DFT results

At the r2SCAN+U level, the (0 0 1) ordered Mg0.75Cd0.25VF4 surface (#65) shows a specific surface energy of 0.93 J/m^2.

According to r²SCAN, the (0 0 1) Si3O6S surface (#4) (remark: may be polar) has a specific surface energy of 1.58 J/m^2.

At the r2SCAN+U level, the (102) surface of CuBe4O5 (P42/mmc) shows a specific surface energy of 1.76 J/m^2.

According to r2SCAN+rVV10, the (1 0 -2) ordered ZnBe4Se3.5S1.5 surface (#1) has a specific surface energy of 0.65 J/m^2.

According to r²SCAN, the (0 0 1) Mg2ZnO3 surface (#123) has a specific surface energy of 0.97 J/m^2.

According to r2SCAN+U+rVV10, the (0 1 0) alpha-copper metavanadate surface (#2) has a specific surface energy of 0.84 J/m^2.

According to r2SCAN+rVV10, the (0 0 1) KAg2SbS4 surface (#121) has a specific surface energy of 0.31 J/m^2.

At the r²SCAN level, the (4-3-11) Ti4Ru3 surface (#148) shows a specific surface energy of 2.68 J/m^2.

At the r2SCAN+rVV10 level, the (0 1 0) KNbTe2 surface (#8) shows a specific surface energy of 0.38 J/m^2.

According to r2SCAN+rVV10, the (0 0 1) BiNiFeSbS2 surface (#4) has a specific surface energy of 0.71 J/m^2.

According to r2SCAN+rVV10, the (001) surface of Ba2RuN4 (Pnma) has a specific surface energy of 0.69 J/m^2.

According to r²SCAN, the (11-20) KPb4V3O12 surface (#147) has a specific surface energy of 0.39 J/m^2.